First-principles data

- RbPdThS₃ (space group #11): HSE06 calculated bandgap 0.00 eV
- Ac2AsH2I (space group P-3m1): r2SCAN calculated minimum direct band gap 2.06 eV, calculated electronic band gap E_g with SOC included 1.92 eV
- Li2LaNpO6 (space group R-3): r2SCAN energy difference between the first and second conduction bands 0.83 eV, hole effective mass 3.7 m_0, valence-band density-of-states effective mass 16 m_0, N_V (300 K) 1.6e+21 per cm³, splitting of the top two valence bands 0.00 eV
- C₂₆H₂₂N₆ (space group #2): r2SCAN+rVV10 first-order pressure coefficient of the electronic gap -70.8 meV/GPa, calculated hydrostatic deformation potential of the gap (dE_g/dlnV) 0.94 eV, calculated direct-gap volume deformation potential a_V 0.60 eV, bulk modulus B 13.3 GPa
- YNbPt2Sn2 (space group Pmn21): r2SCAN occupation n_5s per Sn atom 1.4, occupied Sn 5s band centre relative to the VBM -7.70 eV, occupation n_5p per Sn atom 2.9, occupied Sn 5p band centre relative to the VBM -2.75 eV
- Pb₃P₆O₆N₈ (space group #147): r2SCAN convex hull distance ΔE_hull 0.0 meV per atom, cohesive energy E_c 4.82 eV atom⁻¹, ρ 5.92 g/cm³, E_form (SOC) -1.117 eV atom⁻¹
- Ni₃PtSi₄ (space group #25): r2SCAN plasma frequency 4.55 eV, root-mean-square Fermi velocity 6.23 ×10⁵ m/s, resistivity–mean free path product (ρλ) 16.2 ×10⁻¹⁶ Ω m², minimum plasma energy ħω_p 3.99 eV, maximum plasma frequency 5.14 eV, ρλ product along the best axis 12.1 ×10⁻¹⁶ Ω m²
- V4Cr3 (space group R-3m): r2SCAN imaginary part of the interband dielectric function at 0.5 eV 99, imaginary part of the interband dielectric function at 0.75 eV 39, imaginary part of the interband dielectric function at 1 eV 43, imaginary part of the interband dielectric function at 1.25 eV 37, imaginary part of the interband dielectric function at 1.5 eV 32, imaginary part of the interband dielectric function at 2 eV 31